crystal & symmetry & case & functional & remark & result \\
\hline
MgSnO3 & R3c & - & r²SCANh & without LO-TO splitting & top zone-centre optical mode 719 cm⁻¹ \\
CsPdBi & P21/m, monoclinic & - & r²SCAN+rVV10, with independent particles & - & Im(ñ) of the film at 193 nm 1.24; index of refraction of the film at 193 nm 1.23 \\
MnFeGa2 & P4/mmm, tetragonal & - & r²SCAN & - & mean atomic volume 13.4 Å³ per atom \\
LaRuSi3 & I4mm, tetragonal & - & r²SCAN & - & r2SCAN square-wire resistivity ρ (w = 8 nm, T = 300 K) 33.8 μΩ cm \\
Ag2S3 & Fdd2, orthorhombic & - & HSE06 & - & formation energy per atom -0.03 eV atom⁻¹ \\
CdSnAsP & Cc, monoclinic & - & r²SCAN & - & magnetic moment per atom 0.00 μ_B/atom \\
GaAl2P3 & Imm2, orthorhombic & - & HSE06 & - & formation energy per atom -0.66 eV atom⁻¹ \\
YTaGe & P4/nmm, tetragonal & - & r²SCAN+rVV10, for the best-conducting or the mean polarisation & above a zero of ε1 at 0.98 eV that is too damped to count & lowest plasmon energy ħω_p (highest-conductivity or averaged polarization) 16.92 eV \\
CuIn2AsTe2 & Cm, monoclinic & - & r²SCAN+rVV10 & - & formation energy per atom -0.32 eV atom⁻¹ \\
LiNiVO4 & P4322, tetragonal & - & r²SCAN+U & - & modulus of rigidity (G) 73 GPa; E-modulus 185 GPa \\
Sr4LaTi5O15 & C2/m, monoclinic & - & r²SCAN+rVV10 & - & a-axis plasma energy ħω_p 2.25 eV; plasma frequency along the b axis 2.25 eV; unscreened plasma frequency along c 2.25 eV; intraband plasma frequency maximised over crystal directions 2.26 eV \\
HfTi3C4 & Cmmm, orthorhombic & - & r²SCAN & - & bandwidth of hyperbolic dispersion 0.00 eV; chroma in the L*a*b* color space 2; L* 73.4; a* 1; yellowness (b*) 1; minimum plasma energy over polarizations 3.65 eV \\
LaCrO3 & Pnma, orthorhombic & - & r²SCAN+U & without scattering by spins & lattice thermal conductivity along the a axis at 600 K from the Boltzmann transport equation with r2SCAN+U 3.37 W/(m·K); b-axis lattice thermal conductivity κl at T = 600 K from Boltzmann transport theory at the r²SCAN+U level 2.73 W/(m·K); c-axis lattice thermal conductivity at 600 K from the Boltzmann transport equation with r2SCAN+U 3.43 W/(m·K); phonon thermal conductivity κph in the direction where it is highest, from the Boltzmann equation with r2SCAN+U at 600 K 3.43 W/(m·K); directionally averaged isotopically pure lattice thermal conductivity κ_lat at 600 K from the Boltzmann transport equation with r²SCAN+U 3.19 W/(m·K) \\
majindeite (Mg2Mo3O8) & - & - & r²SCANh & - & magnetic moment per atom 0.00 μ_B/atom \\
Ca2MnN3 & Cmce, orthorhombic & - & r²SCAN & - & calculated density 3.63 g cm⁻³; energy relative to the most stable decomposition products -75 meV/atom; cohesive energy Ec 4.61 eV atom⁻¹ \\
CdBeTe2 & I-42d, tetragonal & - & Boltzmann equation in r²SCAN+rVV10 & - & fraction of the phonon thermal conductivity carried by interband tunneling at 300 K (r2SCAN BTE) 1.47 %; κph anisotropy ratio (max/min, 300 K, r2SCAN-BTE) 1.18; smallest eigenvalue of the κL tensor at 300 K (r2SCAN-BTE) 5.83 W/(m·K); mean phonon Γ/ω at 300 K (r2SCAN BTE) 0.82 %; average κ_lat (r2SCAN+vdW, 300 K) 6.5 W/(m·K) \\
LaSbTe & Pnma & - & r²SCAN+rVV10 & - & calculated density 6.81 g cm⁻³; energy relative to the most stable decomposition products 30 meV/atom; cohesive energy Ec 4.62 eV atom⁻¹ \\
HfMnGe & P-62m, hexagonal & - & r²SCAN & - & bulk modulus B0 125 GPa \\
Bi3InS6 & R3m, rhombohedral & - & r²SCAN's bands fitted to HSE06's (with spin-orbit coupling) & - & energy gap Eg of the band structure used, at the HSE06+SOC level 0.80 eV \\
Rh2Pt5(310) surface & C2/m, monoclinic & - & r²SCAN & - & work function 5.14 eV \\
Ca5Pt3 & I4/mcm, tetragonal & - & r²SCAN & - & calculated density 6.75 g cm⁻³; energy relative to the most stable decomposition products 33 meV/atom; cohesive energy Ec 4.28 eV atom⁻¹; D(EF) 0.30 per eV per atom \\
Ti4Al3 & P6/mmm & (20-21) surface & r²SCAN & - & γ_surf 2.03 J m-2 \\
tetragonal SmVO4 & I41/amd, tetragonal & - & r²SCAN & - & formation energy per atom -3.29 eV atom⁻¹ \\
Lu5SbTe5 & C2/m & - & r²SCAN & - & calculated density 8.28 g cm⁻³; energy relative to the most stable decomposition products 5 meV/atom; cohesive energy Ec 4.66 eV atom⁻¹; D(EF) 0.30 per eV per atom \\